First-principles data

4H-SiC, Os_Si, 4H polytype, charge +2, spin 1, on the quasi-cubic site of Si, about C3v symmetry, nucleus: C with 1 Os at 1.94 Å and 3 Si at 1.94 Å, 1.94 Å from the atom with the most spin by hybrid DFT (HSE06) → principal ¹³C hyperfine value (smallest in size) -8.14 MHz, principal ¹³C hyperfine value (middle in size) -8.14 MHz, principal ¹³C hyperfine value (largest in size) -15.4 MHz, core-polarization part of the isotropic ¹³C hyperfine coupling -3.75 MHz